DFT results

Q: What does r²SCAN give for vanadium incorporated on the Sc sublattice (next to 2 C and 1 N) in monoclinic C1 N1 Sc4 Se2 (space group P2/m, monoclinic) (1 out of 16)?
A: The DOS within ~0.4 eV of E_F is 0.261 states/eV per atom, the electron spin polarization in an energy window around E_F is -9.06 %, the total spin moment m_s of the cell is 1.901 Bohr magnetons and the maximum local spin moment is 1.859 Bohr magnetons.

Task: estimate the AM05 result for orthorhombic Co3 Ge2 Ru3 Si4 (space group Amm2, orthorhombic).
Answer: DOS within ~0.4 eV of E_F 0.596 states/eV per atom, electron spin polarization in an energy window around E_F 0.30 % and maximum local spin moment 0.626 Bohr magnetons

Q: What does r²SCAN give for a neutral H interstitial in orthorhombic Ir2 O8 Ru1 W1 (space group Cmm2, orthorhombic) (simulation box of 24 atoms)?
A: The DOS within ~0.4 eV of E_F is 0.404 states/eV per atom.

Q: What does HSE give for La2FePdO6 (space group R-3) (remark: not the ground state)?
A: The DOS within ~0.4 eV of E_F is 0.173 states/eV per atom, the electron spin polarization in an energy window around E_F is -100 % and the maximum local spin moment is 3.976 Bohr magnetons.